Q: What does rev-vdW-DF2 give for the reaction Ir(EtCp)(CO)2* + O* → Ir(EtCp)(CO)* + CO2* on Ir(111) (remark: this method puts whole depositions too far uphill)?
A: The reaction energy (each species adsorbed separately) is 0.23 eV.